AgF3 [Im-3, cubic] / HSE06 hybrid DFT / average DOS within approximately ±0.4 eV of the Fermi level: 0.197 states/eV per atom
B5P2AsSb2 [P1] / DFT (PBEsol) / enthalpy of formation: 0.01 eV atom⁻¹
ordered Ba0.2Sr0.8O (010) surface [C2/m, monoclinic], 3.7 Å film / DFT (PBEsol) / specific surface energy: 0.82 J m-2
Cs2KRhF6 (110) surface [Fm-3m, cubic], 6.4 Å film / vdW-DF3-opt2 / electron affinity (EA): 2.31 eV